Crystal & Case & Method & Remark & Result \\
\hline
a free-standing (001) film of 6 cation layers cut from tetragonal (P42/nmc) HfO2 & indexed on a 3.6 × 3.6 × 5.2 Å cell, with 1 NH3 taken up on each face per 25 Å² cell & r²SCAN+rVV10 & not checked against measurements; the film left that phase as it relaxed, and what it became depends on the search; sensitive to the arrangement of H; the k-mesh can miss a band edge & average ionization potential of the two surfaces 5.97 eV; E$_{ea}$ averaged over the two sides 1.77 eV; calculated E$_g$ (counting any surface states) 4.2 eV \\
a free-standing (001) film of 6 cation layers cut from polar orthorhombic (Pca21) ZrO2 & polar axis c, with 1 × (O replaced by N on the positive face and H⁺ added on the negative face) per 27 Å² cell & one-shot HSE06 on r²SCAN+rVV10 orbitals and geometries & this method missed its lab check; sensitive to the arrangement of H; the k-mesh can miss a band edge & ionization energy (IE) from the bulk VBM at the face with positive polarization charge 8.86 eV; IE from the bulk valence band edge (P⁻ face) 7.52 eV \\
M-phase (P21/c) Hf$_{0.5}$Zr$_{0.5}$O$_2$ (001) film with 4 layers of metal ions and vacuum on both sides & Hf and Zr in alternate planes, in-plane lattice relaxed, with areas as cut, bare & one-shot HSE06 on r²SCAN+rVV10 orbitals and geometries & not checked against measurements; the film left that phase as it relaxed, and what it became depends on the search; the k-mesh can miss a band edge & average ionization potential of the two surfaces 9.21 eV; E$_{ea}$ averaged over the two sides 3.02 eV; calculated E$_g$ (counting any surface states) 6.2 eV \\